{"compound": "CsNa2Be6B5O15", "space_group": "No. 5", "method": "GW (G₀W₀@r2SCAN)", "calculated least direct gap [eV]": 7.87, "quasiparticle weight at valence top": 0.81, "quasiparticle weight at conduction bottom": 0.89, "calculated band gap with spin-orbit coupling [eV]": 7.87, "calculated least direct gap with spin-orbit coupling [eV]": 7.87}
{"compound": "C10H16Cu2I2NP", "space_group": "No. 2", "method": "r2SCAN+rVV10", "calculated least direct gap [eV]": 2.05, "calculated band gap with spin-orbit coupling [eV]": 2.01}
{"compound": "WTaCsO6", "space_group": "No. 74", "method": "HSE06", "calculated least direct gap [eV]": 4.33, "calculated band gap with spin-orbit coupling [eV]": 4.10, "calculated least direct gap with spin-orbit coupling [eV]": 4.25, "experimental value": "WTaCsO6 (defect pyrochlore, Fd-3m): optical gap = 3.8 eV (powder, undoped)"}
{"compound": "PuY2Rb3Te6", "space_group": "No. 12", "method": "HSE06", "calculated least direct gap [eV]": 2.11}
{"compound": "Ca3MnN4", "space_group": "Pnma", "method": "HSE06", "calculated least direct gap [eV]": 0.88}
{"compound": "PuLa2Ca3N6", "space_group": "No. 12", "method": "HSE06", "calculated least direct gap [eV]": 1.68}
{"compound": "Ba2YAlO5", "space_group": "P21/c", "method": "HSE06", "calculated least direct gap [eV]": 5.38, "calculated band gap with spin-orbit coupling [eV]": 5.37}
{"compound": "Al2RaSe4", "space_group": "No. 97", "method": "HSE06", "calculated least direct gap [eV]": 4.08, "calculated band gap with spin-orbit coupling [eV]": 3.92, "calculated least direct gap with spin-orbit coupling [eV]": 3.92}